Calculated properties

| compound | space group | theory | theoretical energy gap [eV] |
|---|---|---|---|
| KSbF$_6$ | Fm$\bar{3}$m | PBEsol | 5.37 |